Computed values

1. LiFeBO3 (Cc): PBE+U E_f -2.34 eV atom⁻¹